{"formula": "4H-silicon carbide", "sg": "P6₃mc", "case": "gallium–fluorine defect pair (Ga_Si–F_C), 4H polytype, charge +2, on the Si site with 4 C at 1.89 to 1.90 Å and the C site with 4 Si at 1.89 Å, atom: Ga with 3 C at 1.93 to 1.94 Å and 1 F at 2.36 Å, part of the defect", "xc": "HSE06 ΔSCF on r2SCAN geometries", "remark": "such values missed their lab check, which had only other elements", "Ga 2p core-level binding energy shift relative to substitutional Ga on the Si site in charge state -1 [eV]": 2.20}
{"formula": "an extra W atom in phosphosilicate glass with one P to eight Si", "case": "charge 0, mean over cells", "xc": "r2SCAN+rVV10 on r2SCAN geometries", "remark": "not checked against measurements; the glass is a bond-switching model; a lower path may be missing; an electronic state is unsure", "migration energy barrier to a distance of 10 Å, referenced to the lowest site [eV]": 4.80}
{"formula": "reactant complex of the gas-phase ligand exchange MoHCp(CO)3 + Al(CH3)3 → MoH(CH3)(CO)3 + Al(CH3)2Cp", "case": "multiplicity: singlet", "xc": "PBE0-D3(BJ)//ωB97X-D3(BJ)", "remark": "not checked against measurements", "enthalpy relative to the separated reactants at 298 K [kJ/mol]": -37.6}
{"formula": "gaseous Cr(CO)3", "case": "name: tricarbonylchromium", "xc": "G0W0@ωB97X-D3(BJ)//ωB97X-D3(BJ)", "remark": "not checked against measurements; a ground state's spin is unsure", "vertical ionization energy from occupied level 1 (counted from the HOMO, degenerate levels as one) [eV]": 6.3, "vertical ionization energy from occupied level 2 (counted from the HOMO, degenerate levels as one) [eV]": 6.9, "vertical ionization energy from occupied level 3 (counted from the HOMO, degenerate levels as one) [eV]": 8.0, "vertical ionization energy from occupied level 4 (counted from the HOMO, degenerate levels as one) [eV]": 8.3, "vertical ionization energy from occupied level 5 (counted from the HOMO, degenerate levels as one) [eV]": 8.5, "vertical ionization energy from occupied level 6 (counted from the HOMO, degenerate levels as one) [eV]": 14.3}
{"formula": "zinc-blende InP", "sg": "F-43m", "case": "Be on In's site, in its lowest form at each charge", "xc": "DD-r2SCAN", "relaxation volume for q = -1, EF at the VBM [Å^3]": -24.8, "relaxation volume at charge -1, Fermi level at the bottom of the conduction band [Å^3]": -38.8, "∂E^f/∂ε_biax, (001) plane, tensile ε > 0, q = -1, EF = VBM [meV/%]": 100, "formation energy change per unit tensile strain under [110] uniaxial stress, q = -1, EF at the valence band maximum [meV/%]": 50}
{"formula": "Se-for-N substitution at a threefold N bonded to two Si and one Ga, close to the interface between Si₃N₄ and the polar faces of Al₀.₂₅Ga₀.₇₅N", "case": "interface 1, a-Si₃N₄ on the metal face of Al₀.₂₅Ga₀.₇₅N(0001), 1.3 Å into the Si₃N₄", "xc": "HISS", "remark": "one site in one model; shallow levels aren't counted; the defect moves or rebonds away from this site", "energetically favoured charge state with EF at the top of the Al₀.₂₅Ga₀.₇₅N valence band [e]": 2, "thermodynamically stable charge state at EF = E_CBM in Al₀.₂₅Ga₀.₇₅N [e]": 0.00}
{"formula": "monoclinic Al₇BN₈", "sg": "Cm", "case": "manganese interstitial (Mnᵢ), ordered phase of the alloy, optimal growth conditions for incorporation, Mn chemical potential -0.09 eV relative to its elemental reference", "xc": "r2SCAN with HSE06 band edges", "remark": "a lower state may be missing; the host itself is unstable; the chemical potentials are unsure; an unsure finite-size correction; not checked against measurements", "energy of formation for net charge +4 with the electron chemical potential at the VBM [eV]": -3.25, "energy of formation for net charge +3 with the electron chemical potential at the VBM [eV]": -2.88}
{"formula": "AlH₃F* → AlH₃* + F* on D0₂₃-ZrAl₃(110), Al-terminated", "xc": "harmonic transition-state theory on optB88-vdW//rev-vdW-DF2", "remark": "the same calculation in rev-vdW-DF2 missed its lab check on barriers", "lg(k_fwd/s⁻¹) at 200 °C": 11.2, "lg(k_fwd/s⁻¹) at 300 °C": 11.5, "lg(k_fwd/s⁻¹) at 400 °C": 11.7, "log10 of the backward rate constant in site⁻¹ s⁻¹ at 300 °C and unit coverages": 9.5}
{"formula": "niobium-doped cubic SrTiO₃ (space group Pm-3m), 3.7% Ti-site substitution, 6.2×10²⁰ cm⁻³", "case": "without spin-orbit coupling, periodic arrangement of neutral dopant atoms, undoped bulk r2SCAN cell dimensions", "xc": "LAK on r2SCAN geometries", "remark": "the same calculation in HSE06 missed its lab check; forms that distort the whole host were lower", "optical effective mass m*_opt from rigidly filling the undoped host's conduction band with as many electrons [m₀]": 0.748, "unscreened ħω_p (undoped host, rigid bands, same electron concentration) [eV]": 1.07}
{"formula": "SiH₃CH₃ adsorbed on Si-terminated CoSi₂(111) precovered with 3.4 acac per nm²", "case": "1.49 nm² cell, acac: acetylacetonate", "xc": "r2SCAN+rVV10//rev-vdW-DF2", "remark": "the same calculation in rev-vdW-DF2 missed its lab check on clean surfaces; the surface itself rearranges; the layer has a lower arrangement that the search missed", "adsorbate binding energy (negative = attractive) [eV]": -0.97}
{"formula": "α-quartz GeO2", "sg": "P3121", "case": "S on O's site, net spin 0 μB at charge +2 and 1 μB at charge +1, in a metastable form at charge +1", "xc": "DD-r2SCAN", "remark": "it has rearranged away from the named sites; the same atoms are lower as another defect; such barriers missed their lab check, and real ones can be far lower", "non-radiative electron-capture barrier by Marcus theory, starting from charge state +2 [eV]": 0.41, "classical hole capture barrier at charge +1 from the configuration coordinate diagram [eV]": 1.54, "Marcus barrier for hole capture in charge state +1 [eV]": 0.66}
{"formula": "amorphous InZnO_x (In/Zn = 1/3)", "case": "O atom (neighbours Zn at 1.88 Å (which has 4 O), Zn at 1.91 Å (3 O), Zn at 1.97 Å (4 O); 2.32 Å from the defect) at an O vacancy with one H 3.4 Å away (charge -1; as H on metal; the missing O was bonded to 4 Zn; the metals nearest to the vacant site are In at 1.8 Å, Zn at 1.9 Å, Zn at 1.9 Å, Zn at 2.7 Å and Zn at 3.1 Å)", "xc": "r2SCAN ΔSCF", "remark": "not checked against measurements; a learned potential made the glass; it may ionize in a larger cell; metals trap two of the electrons, and in HSE06 such forms are almost never as stable as charge +1; without the cell's charged background, about 0.2 eV higher per unit of positive charge", "XPS chemical shift ΔEb of the O 1s level relative to its mean in the defect-free film [eV]": -1.33}
{"formula": "pristine Ni(100) surface", "case": "etch step CH3Cl(g) → CH3 (on 2 Ni) + Cl (on 4 Ni) (CH3Cl breaking its C-Cl bond), 0.96 nm² supercell", "xc": "transition-state theory on RPBE//r2SCAN+rVV10", "remark": "not checked against measurements", "log10 of the rate in s⁻¹ at which a free site reacts over the barrier with the gas at 1 Torr, 600 °C": 0.3}
{"formula": "cubic GaAl₃P₄", "sg": "P4̄3m", "case": "platinum interstitial (Ptᵢ), chemically ordered alloy", "xc": "DFT (r2SCAN)", "remark": "the spin is unsure; a lower state may be missing", "number of singly occupied orbitals in the +2 charge state": 0.0, "number of singly occupied orbitals in the +1 charge state": 1, "number of singly occupied orbitals in the 0 charge state": 0.0, "local magnetic moment on the Pt atom in charge state +1, within its PAW sphere [μ_B]": 0.20}
{"formula": "clean tantalum (110) surface", "case": "ordered monolayer of the carboxylic acid C7H5F9O2 (R-COOH → RCOO* + ½ H2, R = 1H,1H,2H,2H-perfluorohexyl), molecules packed at 3.26 per nm², 1 to a cell", "xc": "BEEF-vdW on rev-vdW-DF2 geometries", "remark": "not checked against measurements; a carboxylate has bent over, and binds through its carbon too", "monolayer formation energy per molecule from the uncoated substrate and the vapor (negative values favorable) [eV]": -3.69}
{"formula": "Ge (Fd-3m) with Cd on 1.56% of the Ge sites (6.8×10²⁰ cm⁻³)", "case": "periodic array of neutral dopants, at the undoped r2SCAN lattice, no spin-orbit coupling, conduction band edge taken at L", "xc": "LAK on r2SCAN geometries", "remark": "the same calculation in HSE06 missed its lab check; the band is ill-defined at some k-points; the Fermi level is uncertain", "increase in the optical absorption threshold energy [eV]": 0.550}
{"formula": "amorphous InZnO_x (In/Zn = 1/2)", "case": "O atom (neighbours Zn at 1.95 Å (which has 5 O), Zn at 1.95 Å (4 O), Zn at 2.01 Å (5 O), In at 2.11 Å (5 O); 3.52 Å from the defect) at an O vacancy holding one H (charge +1; as H on metal; the missing O was bonded to 1 In and 3 Zn; nearest metals Zn at 1.7 Å, Zn at 2.0 Å, Zn at 2.3 Å, In at 2.8 Å and In at 3.1 Å)", "xc": "LAK ΔSCF on r2SCAN geometries", "remark": "not checked against measurements; a learned potential made the glass; includes a lasting rearrangement of the glass; without the cell's charged background, about 0.2 eV higher per unit of positive charge", "XPS chemical shift ΔEb of the O 1s level relative to its mean in the defect-free film [eV]": 0.23}
{"formula": "organosilicate glass (SiCOH) with 25% of its bridges as Si-CH₂-Si (Si₃₂C₁₆O₄₈H₃₂ model)", "case": "reaction Si-O + H2S → Si-SH + H-O of one molecule with one Si-O bond, single site chosen for a low-energy transition state: bond length 1.63 Å, Si under attack with 3 O and 1 C neighbors, departing O with 2 Si neighbors and a bond angle of 138°", "xc": "r2SCAN+rVV10", "remark": "not checked against measurements; the glass is a bond-switching model", "energy of the pre-reaction complex relative to the gas-phase molecule and the bare glass [eV]": -0.47}
{"formula": "Ga_Hf defect near the interface between amorphous HfO₂ and the amorphous In₃GaZn₂O₈ beneath it", "case": "d = 2.0 Å from interface 2 into a-HfO₂, local coordination 7 × O", "xc": "hybrid DFT (HSE06)", "remark": "one site in one model; a metastable level; involves a charge at which the stack's own anions bond to each other; this method missed its lab check", "Fermi level above the amorphous In₃GaZn₂O₈ VBM at which charge states +1 and 0 have equal formation energy [eV]": 1.86, "Ec − E(+1/0), amorphous In₃GaZn₂O₈ [eV]": 0.40, "Fermi level above the amorphous HfO₂ VBM at which charge states +1 and 0 have equal formation energy [eV]": 1.80, "Ec − E(+1/0), amorphous HfO₂ [eV]": 3.75}
{"formula": "diffusion of the interstitial C along the coincidence interface of tetragonal MoSi2(110) with β-Si3N4(0001)", "case": "matched at 3:1 surface cells, rotated by 29.9°, Si3N4 strained by 3.1% and 2.8%", "xc": "RPBE", "remark": "the same calculation in r2SCAN missed its lab check; an idealized interface", "segregation energy relative to the same defect in bulk MoSi₂ (negative = favourable) [eV]": -4.38}
{"formula": "bixbyite Y₂O₃(111) fluorinated to 9.3 F nm⁻²", "case": "etch step *YF3 + *O + HF(g) + HF(g) → *YF3-F + *O-H + HF(g) (HF splitting its H-F bond over YF3 and O, with a second HF as the proton's relay), cell area 1.94 nm²", "xc": "HSE06-D3(BJ)//r2SCAN+rVV10", "remark": "not checked against measurements; a better way to the gas may need less; the surface has many forms, and lower ones may exist", "overall activation barrier including desorption (largest uphill energy difference from any state to a later one) [eV]": 1.47}
{"formula": "amorphous phase of In-Ga-Zn-O with 2:1:2 cation stoichiometry", "case": "O atom (bonded to 1 In, 1 Ga and 2 Zn; 2.54 Å from the defect) at an O vacancy holding one H (charge -1; as H on metal; the missing O was bonded to 1 In, 1 Ga and 1 Zn; nearest metals Ga at 1.5 Å, Zn at 1.9 Å, In at 2.0 Å, Zn at 3.4 Å and Zn at 3.7 Å)", "xc": "LAK on r2SCAN geometries", "remark": "such values missed their lab check; a learned potential made the glass; it may ionize in a larger cell; metals trap two of the electrons, and in HSE06 such forms are almost never as stable as charge +1", "C_Q(¹⁷O) [MHz]": 3.10}
{"formula": "α-quartz SiO2", "sg": "P3221", "case": "Pb on Si's site, charge -1, spin 1/2, about C1 symmetry, nucleus: Pb with 4 O at 2.10 to 2.18 Å, part of the defect and with the most spin", "xc": "r2SCAN on HSE06 geometries", "remark": "the isotropic part lacks core polarization", "isotropic ²⁰⁷Pb hyperfine coupling a [MHz]": 32222, "anisotropic ²⁰⁷Pb hyperfine constant b (A∥ = a + 2b) [MHz]": 66.5}
{"formula": "fluorinated In₂O₃(111) surface of the bixbyite phase at a F coverage of 3.4 nm⁻²", "case": "reaction In* + 3 F* + 2 CH3OH(g) → In vacancy + InF(OCH3)2(g) + 2 HF(g) at a top In atom (originally bonded to 3 O and 3 F), 1.78 nm² supercell", "xc": "RPBE//r2SCAN+rVV10", "remark": "r2SCAN+rVV10 missed its lab check on which materials etch", "energy of the overall reaction per atom removed [eV]": 4.57}